First-principles data

formula  space group  system  theory  remark  result
one K atom on defect-free freestanding single-layer GaS  -  saddle-point geometry for through-sheet diffusion  r²SCAN+rVV10  the spin state depends on the k-mesh  K magnetic moment (Hirshfeld) 0.01 Bohr magnetons; net spin magnetization 1 Bohr magnetons
near-interfacial V_O in a stack of nitrided SiO2 on the polar basal planes of 4H-SiC  -  in a-SiO2 at a distance of 4.6 Å from interface 1, where the 4H-SiC (0001) Si face meets nitrided SiO2, position coordinated to 2 Si  HSE06  one site in one model; this method missed its lab check  effective correlation energy U_eff at charge state +1 -0.99 eV; effective correlation energy U_eff at charge state 0 4.61 eV
Ru  -  diffusion of the Cu_Ru-V_Ru complex, path: the lowest for long-range travel  PBEsol  this method missed its lab check  migration barrier at a hydrostatic volumetric strain of -1.5% 2.167 eV; migration barrier at a hydrostatic volumetric strain of +1.5% 2.064 eV; Em at -2% biaxial (001) in-plane strain 2.170 eV; Em at +2% biaxial (001) in-plane strain 1.983 eV; migration energy at -1% strain under uniaxial stress along [100], most favorable orientation 2.090 eV; migration energy at +1% strain under uniaxial stress along [100], most favorable orientation 2.087 eV
GaAs  F-43m  (110) cleavage, both surfaces Ga–As terminated, initial interplanar distance 2.00 Å at the cleavage plane  r2SCAN  -  unrelaxed E_sep (opening δ = 0.15 Å) 0.064 J/m²; unrelaxed E_sep (opening δ = 0.3 Å) 0.228 J/m²; unrelaxed E_sep (opening δ = 0.45 Å) 0.447 J/m²; unrelaxed E_sep (opening δ = 0.6 Å) 0.690 J/m²; unrelaxed E_sep (opening δ = 0.67 Å) 0.806 J/m²; unrelaxed E_sep (opening δ = 0.8 Å) 1.017 J/m²
Sc-doped layered hexagonal AlN (33.3% of cation sites, layers held flat)  -  lattice-matched in plane to wurtzite (0001), biaxially strained by -1%, one SQS supercell (Al32Sc16N48)  LDA  the same calculation in HSE06 missed its lab check  theoretical electronic band gap (counting any defect levels) 1.2 eV
the gas-phase ligand exchange WOF4 + AlH3 → WH(O)F3 + AlH2F  -  -  ωB97M-V//ωB97X-D3(BJ)  -  Eckart-barrier tunneling enhancement factor at the highest saddle point at 100 °C 1; Eckart-barrier tunneling enhancement factor at the highest saddle point at 200 °C 1; Eckart-barrier tunneling enhancement factor at the highest saddle point at 300 °C 1; Eckart-barrier tunneling enhancement factor at the highest saddle point at 400 °C 1
pristine molybdenum (110) substrate  -  surface Mo atom (bonded to 10 Mo, and to C and Al of the adsorbate; 0.1 Å above the adsorbate-free surface's top heavy atom; one of 3 alike) beside intact adsorbed AlMe3, areal coverage of 0.89 per square nanometer  r²SCAN ΔSCF on r²SCAN+rVV10 geometries  its lab check passed, but had no case like this; at best metastable, as a reacted form is lower  Mo 3d5/2 BE (vs. EF, one-point calibration to experiment) 227.75 eV; Mo 3d5/2 binding energy shift relative to the substrate peak -0.14 eV; initial-state component of the Mo 3d5/2 binding energy shift with respect to the substrate line -0.01 eV; final-state term of ΔEB(Mo 3d5/2) relative to the substrate peak -0.13 eV
amorphous InGaZnO4 of low density (4.75 g/cm³)  -  O atom (bonded to 2 In and 2 Zn; 3.47 Å from the defect) at an O vacancy (charge +2; the missing O was bonded to 1 In, 1 Ga and 1 Zn; nearest metals Ga at 2.1 Å, In at 2.5 Å, Zn at 2.5 Å, In at 3.3 Å and Ga at 3.4 Å)  r2SCAN  not checked against measurements; a learned potential made the glass; without the cell's charged background, about 0.2 eV higher per unit of positive charge; with the core hole its sign may differ  initial-state contribution to the O 1s binding energy shift from the average over O atoms in the defect-free film 0.09 eV; initial-state chemical shift of the O 1s XPS binding energy from the same atom's defect-free value 0.28 eV
Cu  Fm-3m  tensile axis ∥ [111], all other σij = 0  RPBE  not checked against measurements; in r2SCAN an instability sets in before the peak  ε_eng at peak tensile stress 22.5 %
pristine C54-TiSi2(001)  -  reaction MoCl5 → MoCl4* + Cl* at a full inhibitor layer of butanal (bound by butanal → C4H7O* + H*; 3.8 per nm²), less one molecule per cell,, in-plane cell area 1.57 nm²  r²SCAN+rVV10  an unconfirmed saddle; other bonds change too; the inhibitors move aside, over an unknown barrier; the slab has a lower form  atoms-in-molecules (AIM) charge of the reacting Ti atom at the transition state 1.44 e; atoms-in-molecules (AIM) charge of the reacting Si atom at the transition state -0.52 e; atoms-in-molecules (AIM) charge of the reacting Mo atom at the transition state 1.28 e; atoms-in-molecules (AIM) charge of the reacting Cl atom at the transition state -0.60 e
a single Au adatom on monolayer WSe2  -  -  transition-state theory on PBEsol  the same calculation in r2SCAN+rVV10 missed its lab check on barriers; the prefactor is assumed, and may be tenfold off  hopping rate per path in the easiest direction at 25 °C 1.2e+11 s⁻¹; hopping rate per path in the easiest direction at 100 °C 3.3e+11 s⁻¹
heavily doped GaAs (F-43m) with 3.7% substitution of As by C ([C] = 8.1×10²⁰ cm⁻³)  -  regular array of uncharged dopant atoms, r2SCAN-optimized cell of the undoped host, site point group -43m  r2SCAN  not checked against measurements  ⟨dNN⟩ around C 2.068 Å; C off-center displacement 0.00 Å; average first-nearest-neighbor (1NN) distance at the host site prior to substitution 2.454 Å
W  -  -  r²SCAN + SOC  not checked against measurements  (ħω_p)² 46.3 eV²
amorphous multicomponent oxide with In, Ga and Zn cations in a mole ratio of 10:1:1  -  O atom (bonded to 4 In; 2.65 Å from the defect) at interstitial H (charge -1; as H on metal; nearest metals In at 1.8 Å, In at 2.0 Å, Ga at 3.2 Å, In at 3.3 Å and Zn at 3.5 Å)  LAK on r²SCAN geometries  such values missed their lab check; a learned potential made the glass; usually not the lowest form at this charge  ¹⁷O QCC (C_Q) 3.11 MHz
gas-phase reaction GeH3(OSiMe3) → GeH3 + OSiMe3  -  -  a collision-limit estimate on r²SCAN-D4//PBE0-D3(BJ)  not checked against measurements  log10 k∞ (s⁻¹), upper bound, 200 °C -26.6; log10 k∞ (s⁻¹), upper bound, 300 °C -18.8; log10 k∞ (s⁻¹), upper bound, 400 °C -13.3
C  Fd-3m  substitutional germanium, neutral charge state  PBEsol (partly with r²SCAN force constants) + T-matrix and Boltzmann transport  the same calculation in r2SCAN missed its lab check  lattice thermal conductivity κL (300 K, 1e17 defects/cm³) 2290 W/(m K); lattice thermal conductivity (LTC) with 1 × 10^18 defects/cm^3 at T = 300 K 2130 W/(m K); κL at 300 K with 1 × 10¹⁹ defects/cm³ 1510 W/(m K); lattice thermal conductivity at 300 K for a defect concentration of 1 × 10²⁰ cm⁻³ 585 W/(m K)
monoclinic (P21/c) ZrO2 with Y on 12.5% of the cation sites and compensating vacancies on 3.12% of the O sites, with the dopants filling adjacent cation planes in turn, normal to the polar phase's a axis  -  stress-free, Zr28Y4O62 cell  r²SCAN+rVV10  -  mean Y charge state from Bader partitioning, positive for electron loss 2.23 e; mean Zr charge state from Bader partitioning, positive for electron loss 2.67 e; mean O charge state from Bader partitioning, positive for electron loss -1.35 e
Σ51 (772)[1-10] symmetric tilt grain boundary in bcc Nb  -  -  PBEsol  not checked against measurements; may depend on the cell's size  work of separation per unit area 3.90 J/m²
vacancy-compensated Cr-doped ZrO2 (monoclinic, P21/c) with 6.25% Cr on cation sites and 1.56% vacancies on O sites  -  relaxed lattice parameters and positions (zero stress), one Zr30Cr2O63 SQS, no configurational averaging  HSE06  not checked against measurements  theoretical electronic band gap (counting any defect levels) 4.1 eV
aminated monoclinic HfO2(001), with 3.8 bridging NH2 and 3.8 bridging OH per nm²  -  etch step *Hf + *NH2 + HI(g) → *Hf-I + NH3(g) (HI turning NH2 into NH3), 1.06 nm² cell  rev-vdW-DF2//r²SCAN+rVV10  not checked against measurements; the surface is metastable, as it has a lower form  reaction energy ΔE = E(separated products) − E(separated reactants) -0.20 eV; ΔE (separated reactants → separated products, best site) -0.32 eV; energy of the adsorbed products relative to the separated reactants, before desorption -1.23 eV
4H-SiC  P63mc  interstitial C next to interstitial O, 4H polytype, charge 0, on the C site with 4 Si at 1.88 to 1.90 Å, atom: O with 1 C at 1.48 Å and 2 Si at 1.66 to 1.74 Å, part of the defect  HSE06 ΔSCF on r²SCAN geometries  such values missed their lab check  ΔEB(O 1s) relative to O_C (q = +2) -1.00 eV
Σ19 (32-50) twin boundary in WC-type MoP  -  -  RPBE  not checked against measurements  work of separation per unit area 3.12 J/m²
amorphous multicomponent oxide with In, Ga and Zn cations in a mole ratio of 1:1:4  -  H atom (neighbours Zn at 1.58 Å (which has 3 O), Zn at 1.70 Å (4 O); nearest O at 2.24 and 2.53 Å) at an O vacancy holding one H (charge -1; as H on metal; the missing O was bonded to 4 Zn; nearest metals Zn at 1.5 Å, Zn at 1.7 Å, In at 2.1 Å, Zn at 2.7 Å and Zn at 3.3 Å)  HSE06 on r²SCAN geometries  such values missed their lab check, which had only other elements; a learned potential made the glass; it may ionize in a larger cell; metals trap two of the electrons, and in HSE06 such forms are almost never as stable as charge +1  ²H quadrupole coupling constant C_Q 0.069 MHz; EFG asymmetry parameter η 0.55
bilayer of α-In2Se3-type Ga2Se3 (fourfold side down) in AbBcA CbBaC stacking  -  atomic planes listed from the bottom, A/B/C for anions and a/b/c for cations  HSE06 on r²SCAN+rVV10 geometries  not checked against measurements  VBM with respect to the top-side vacuum level (at 0.32 of the way from Γ to M) -6.625 eV; contribution of layer 1 from the bottom to the valence band maximum 0.00 %; contribution of layer 2 from the bottom to the valence band maximum 100 %; CBM energy at the Γ point referenced to the top-surface vacuum level -6.052 eV; fraction of the CBM state localized on layer 1 from the bottom 96 %; fraction of the CBM state localized on layer 2 from the bottom 4 %
HfO2-covered GaN(0001)  -  Ga atom (bonded to 1 H at 1.56 Å and 3 N at 1.97 to 1.99 Å; 0.8 Å into the GaN from the interface at the Ga face (0001) of GaN) in a stack  HSE06 ΔSCF  atoms' shifts narrowly missed their lab check; one small model of the interface  Ga 2p chemical shift from the average binding energy in the bulk-like region of the GaN -0.21 eV
aqueous reaction with reactants H2O and Hf(OH)3(NH2) and products NH3 and Hf(OH)4  -  in pure water, 1 M undissociated molecules, continuum solvation only  PBE0-D3(BJ)/SMD//B3LYP-D4  checked against only a few measurements  Gibbs free energy change for the reaction at 25 °C -74.6 kJ/mol
hydroxylated monoclinic ZrO2(-111), with 4.5 bridging OH per nm², carrying the product of O-H* + RuO4 → O-RuO3(OH)*  -  reaction RuO3(OH)* + H2 → RuHO3* + H2O, 1.33 nm² cell  r²SCAN+rVV10  -  atoms-in-molecules (AIM) charge of the reacting Zr atom at the transition state 2.72 e; atoms-in-molecules (AIM) charge of the reacting Ru atom at the transition state 2.38 e; atoms-in-molecules (AIM) charge of the reacting O atom at the transition state -1.20 e
aqueous reaction with reactants CH3C(O)OOH and Si(OH)2(GeH3)2 and products CH3COOH and Si(OH)2(GeH3)(OGeH3)  -  in pure water, 1 M undissociated molecules, continuum solvation only  DLPNO-CCSD(T)/CBS//B3LYP-D4 plus ωB97M-V/SMD solvation  checked against only a few measurements  Gibbs free energy change for the reaction at 25 °C -477.5 kJ/mol
an isolated pair of neutral Co and Tl atoms  -  lowest electronic state found, spin-unrestricted  scalar-relativistic r²SCAN  -  net unpaired electron count at an internuclear distance of 1.4 Å 0.00; net unpaired electron count at an internuclear distance of 1.6 Å 2; net unpaired electron count at an internuclear distance of 1.8 Å 2; net unpaired electron count at an internuclear distance of 2 Å 2; net unpaired electron count at an internuclear distance of 2.2 Å 2; net unpaired electron count at an internuclear distance of 2.4 Å 2
one antimony atom incorporated on the niobium sublattice of NbSi2 at 0.7 Å below the silicon-terminated (10-12) face  -  off-site relaxation of Sb  rev-vdW-DF2  this method missed its lab check on pure metals; reference state: metastable, as a structure with a displaced host atom lies lower  E_seg (vs. equivalent site 4.1 Å deep, negative when this site is preferred) -3.52 eV
GaN  -  arsenic at the nitrogen position complexed with a gallium-site vacancy, charge -2, spin 1/2, about Cs symmetry, nucleus: N with 3 Ga at 1.87 to 1.88 Å, 2.77 Å from the atom with the most spin, mean of 3 alike  PBEsol on HSE06 geometries  -  ¹⁴N isotropic hyperfine coupling constant 18.1 MHz; b(¹⁴N) in A∥ = a + 2b 5.68 MHz; ¹⁴N NQCC -1.50 MHz; N↑ − N↓ in the atom's Voronoi cell 0.122 electrons
polar orthorhombic (Pca21) Hf0.5Zr0.5O2 with Ga on 6.25% of the cation sites and compensating vacancies on 1.56% of the O sites  -  relaxed lattice parameters and positions (zero stress), one Hf15Zr15Ga2O63 SQS, no configurational averaging  r²SCAN+rVV10  -  volume per cation 33.34 Å^3; mean polar displacement of the anions from their fluorite sites 0.246 Å